Calculated properties

Formula, Space group, System, Functional, Remark, Result
orthorhombic hafnium(IV) oxide, Pca2_1, "Ti substituting for Hf, lowest-energy structure taken separately for each charge", DFT-HSE06, the supercell may bias an open shell's anisotropy; not checked against measurements, "slope of the formation energy with tensile biaxial strain in the (001) plane (charge -2, Fermi level at the valence band top) -53 meV/%; slope of the formation energy with tensile strain under uniaxial stress along [100] (charge -2, Fermi level at the valence band top) 30 meV/%"
amorphous InGaZnO4 of low density (5.53 g/cm³), -, "O atom (bonded to 2 In and 1 Ga at 1.88 to 2.22 Å), defect-free, quenched sample 2", DFT-r2SCAN, such values missed their lab check; a learned potential made the glass, quadrupole coupling C_Q of ¹⁷O -3.71 MHz; field-gradient asymmetry η 0.46
"amorphous mixed oxide of indium, gallium and zinc in the atomic proportions 5:1:6", -, "In atom (bonded to 6 O; to 5 O without the defect; 3.94 Å from the defect) at interstitial H (charge -1; as H on metal; nearest metals Zn at 1.7 Å, Zn at 1.8 Å, In at 2.6 Å, In at 2.9 Å and Ga at 3.0 Å)", DFT-r2SCAN, "not checked against measurements; a learned potential made the glass; usually not the lowest form at this charge; without the cell's charged background, about 0.2 eV higher per unit of positive charge; with the core hole its sign may differ", initial-state In 1s binding-energy shift (relative to its element's mean in the defect-free film) 0.04 eV; initial-state In 1s binding-energy shift (relative to the same atom without the defect) -0.23 eV
SiHOCH3(a) → SiOCH3(a) + H(a) on the Si-terminated (10-12) face of TaSi2, -, -, harmonic transition-state theory on optB88-vdW//rev-vdW-DF2, the same calculation in rev-vdW-DF2 missed its lab check on barriers; the surface itself rearranges, log10 of the forward rate constant in s⁻¹ (200 °C) 11.4; log10 of the forward rate constant in s⁻¹ (300 °C) 11.7; log10 of the forward rate constant in s⁻¹ (400 °C) 12.0
TaN, P-6m2, "WC-type structure, under a constant hydrostatic tension of 2 GPa", DFT-PBEsol, -, lattice constant a 2.931 Å; lattice constant c 2.877 Å
cubic elemental silicon, Fd-3m, "four-layer hexagonal inclusion on (111), both boundaries taken together", PBEsol on r2SCAN geometries, not checked against measurements, fault energy 84.9 mJ/m²
gas-phase dissociation Zr(NEt2)2⁺ (rearranged) → Zr(NEt2) + NEt2⁺ (rearranged), -, -, ωB97M-V//ωB97X-D3(BJ), not checked against measurements; a ground state's spin is unsure, dissociation energy at 0 K 3.87 eV
reaction RhF2Cl(g) + e⁻ → RhF2⁺(g) + Cl⁻(g) + e⁻, -, -, ωB97M-V//ωB97X-D3(BJ), not checked against measurements, thermochemical threshold energy at 0 K 9.05 eV
the gas-phase dissociative ionization e⁻ + B(vinyl)Cl2 → BCl2 + C2H3⁺ + 2 e⁻, -, -, PBE0-D3(BJ)//ωB97X-D3(BJ), not checked against measurements, thermochemical threshold energy at 0 K 13.55 eV
"bare NiSi(010), in the setting Pnma, whose b is the shortest axis versus amorphous SiO2 with 4.1 OH per nm²", -, "initial uptake of tricarbonyl(trimethylenemethane)ruthenium after the inhibitor (dimethylamino)trimethylsilane (100 Pa; a full layer wherever it stays), P_prec = 10 Pa", transition-state theory on optB88-vdW//r2SCAN+rVV10 (no better than guessing on published processes), "r2SCAN+rVV10 missed its lab check on sticking probabilities; first steps on ideal surfaces, not a film's selectivity; one patch of a glass that a learned potential made; the limits are for a further step that takes 1 s or no time; the reference surface relaxed to a lower form; the slab has a lower form; this approach missed its lab check on selectivity; uptake on NiSi(010) may be too low; uptake on SiO2 is rough", lower limit of log10 of the uptake rate on NiSi(010) over that on SiO2 (150 °C) 31.8; lower limit of log10 of the uptake rate on NiSi(010) over that on SiO2 (250 °C) 23.6; upper limit of log10 of the uptake rate on NiSi(010) over that on SiO2 (150 °C) 36.3; upper limit of log10 of the uptake rate on NiSi(010) over that on SiO2 (250 °C) 31.1
Si segregant at the Ta-terminated Rh(111)/WC-type TaN(0001) coincidence interface, -, "areal solute density 1/1.00 nm⁻², commensurate 16:13 surface cells, θ = 13.9°, ε(TaN) = 1.5%, 1.5%", DFT-r2SCAN, "this method missed its lab check; an idealized interface, with no sites tried inside the TaN; the host has moments that may be an artifact; the conductor would break within itself first", Rice-Wang change in the work of separation per solute atom (negative if embrittling) (solute on the Rh fracture surface) -0.62 eV; change in the work of separation per area (solute on the Rh fracture surface) -0.10 J/m²
4H-carborundum, -, "P substituting for Si next to F substituting for C, 4H polytype, charge 0, C1 symmetry, local vibrational mode: the only one, mostly of atoms other than the defect's F and P, in a phonon gap", DFT-r2SCAN, -, share of the mode's kinetic energy (on a C 1.89 Å from the defect's P) 0.66; share of the mode's kinetic energy (on the defect's P) 0.06
"lone Mo adatom on the Ga-alloyed Ru(0001) surface, with Ga in 25% of top-layer sites", -, -, transition-state theory on r2SCAN+rVV10 with PBEsol's prefactor, not checked against measurements; the slab's magnetism may be an artefact; the added element's arrangement is assumed, rate per path of hopping in the easiest direction (25 °C) 4.5e-08 s⁻¹; rate per path of hopping in the easiest direction (100 °C) 0.00044 s⁻¹; rate per path of hopping in the easiest direction (250 °C) 16 s⁻¹; rate per path of hopping in the easiest direction (400 °C) 5200 s⁻¹
CHOH(a) → HCO(a) + H(a) on the Si-terminated (111) face of NiSi2, -, -, harmonic transition-state theory on rev-vdW-DF2, this method missed its lab check on barriers, "log10 of the forward rate constant in s⁻¹ (200 °C) 10.3; log10 of the forward rate constant in s⁻¹ (300 °C) 10.8; log10 of the forward rate constant in s⁻¹ (400 °C) 11.1; log10 of the backward rate constant in s⁻¹ (300 °C, per site at unit coverages) 5.9"
Ni(111)/w-Al0.75Sc0.25N(0001)/Ni(111) capacitor in short circuit, -, "thickness 8 cation planes, cation-ordered alloy (zigzag chains of the less abundant cation), fcc-Ni strained in plane to the ferroelectric, atomically sharp interfaces, monodomain", r2SCAN+rVV10, not checked against measurements, out-of-plane electric field in the film (negative if it opposes the polarization) 1.6 MV/cm
bare (111) face of copper, -, "reaction PhCOOH → C7H5O2* + H* (by O-H scission; PhCOOH = benzoic acid), 0.88 nm² supercell", optB88-vdW//r2SCAN+rVV10, r2SCAN+rVV10 missed its lab check on barriers, activation barrier (from the adsorbed state) 0.85 eV; transition-state energy (relative to the separated reactants) 0.02 eV
perovskite SrTiO3 with 1 Ti replaced by Hf in a supercell of 4 formula units, -, "(001)-oriented film under -3% biaxial strain, space group P4, pseudocubic setting with a ≤ b", DFT-PBEsol, not checked against measurements; for one orientation of the dopants; omits the quantum motion that keeps real SrTiO3 non-polar; includes local shifts around the defects, mean polar displacement of Ti along a 0.000 Å; mean polar displacement of Ti along b 0.000 Å; mean polar displacement of Ti along c 0.119 Å
"m-Hf0.5Zr0.5O2 (-101) slab in vacuum (P21/c, 8 cation layers)", -, "interleaved Hf and Zr planes, top and bottom surfaces each with 4 H2O adsorbed per 35 Å² cell", r2SCAN+rVV10, not checked against measurements, surface stress along the cell's 5.21 Å edge (positive if tensile) 0.54 N/m; surface stress perpendicular to the cell's 5.21 Å edge (positive if tensile) -0.06 N/m; magnitude of the shear surface stress along the cell's 5.21 Å edge 0.00 N/m
Ti-site Ge in amorphous TiN, -, arithmetic mean over sites, PBEsol on r2SCAN geometries, not checked against measurements; a learned potential made the glass, substitution energy (against bulk Ge and bulk Ti) 4.11 eV
dissociation of gaseous HC3N⁻ into C2H⁻ and CN, -, parent molecule: cyanoacetylene, ωB97M-V//ωB97X-D3(BJ), not checked against measurements, dissociation energy at 0 K 3.89 eV
gas-phase reaction H2O2 → H2 + O2, -, -, RPBE//PBE0-D3(BJ), not checked against measurements, reaction enthalpy at 298 K 90.4 kJ/mol
"amorphous mixed oxide of indium, gallium and zinc in the atomic proportions 1:1:4", -, "Zn atom (bonded to 4 O; 2.43 Å from the defect) at an O vacancy (charge +2; the missing O was bonded to 1 In and 3 Zn; nearest metals Zn at 2.4 Å, Zn at 2.4 Å, Zn at 2.4 Å, In at 2.6 Å and Zn at 3.1 Å)", DFT-r2SCAN, such values missed their lab check; a learned potential made the glass; includes a lasting rearrangement of the glass, quadrupole coupling C_Q of ⁶⁷Zn 18.0 MHz; field-gradient asymmetry η 0.52
Al(CH3)ClI(a) → Al(CH3)I(a) + Cl(a) on the Al-terminated (001) face of θ-CuAl2, -, -, harmonic transition-state theory on r2SCAN+rVV10//rev-vdW-DF2, the same calculation in rev-vdW-DF2 missed its lab check on barriers, "log10 of the forward rate constant in s⁻¹ (200 °C) 8.8; log10 of the forward rate constant in s⁻¹ (300 °C) 9.6; log10 of the forward rate constant in s⁻¹ (400 °C) 10.1; log10 of the backward rate constant in s⁻¹ (300 °C, per site at unit coverages) 10.1; log10 of the reaction probability per collision from the gas (300 °C) 0.0"
CCH2OH* → CCHOH* + H* on Ir(111), -, -, rev-vdW-DF2, this method missed its lab check, activation barrier from the adsorbed reactant 0.49 eV